Computed values

According to HSE06, K2Si4O9 [P63/m] has a calculated min. direct gap of 7.00 eV. At the r2SCAN level, tetragonal Han purple [I4/mmm] shows a calculated min. direct gap of 2.00 eV. According to r²SCANh, AgAl3As2Te2 [P-4m2] has a calculated min. direct gap of 1.78 eV, a calculated band gap including spin-orbit coupling of 1.63 eV, a density ρ of 4.66 g/cm³ and a formation energy with respect to competing phases of 35 meV per atom. At the HSE06 level, BaZnPF [P4/nmm] shows a calculated min. direct gap of 1.22 eV and a calculated band gap including spin-orbit coupling of 1.19 eV. According to HSE06, monoclinic Ca<sub>2</sub>TaMoO<sub>6</sub> [P2<sub>1</sub>/m] has a calculated min. direct gap of 2.29 eV and a calculated band gap including spin-orbit coupling of 2.12 eV. At the HSE06 level, inverse spinel zinc orthostannate [Imma] shows a calculated min. direct gap of 2.82 eV. At the HSE06 level, tetragonal Al<sub>2</sub>TeS<sub>2</sub> [I4<sub>1</sub>md] shows a calculated min. direct gap of 3.70 eV, a calculated band gap including spin-orbit coupling of 3.48 eV, a density ρ of 3.17 g/cm³ and a formation energy with respect to competing phases of -13 meV per atom. At the HSE06+D3 level, rhombohedral MgZnTeSe [R3m] shows a calculated min. direct gap of 2.66 eV, a density ρ of 4.63 g/cm³ and a formation energy with respect to competing phases of 73 meV per atom.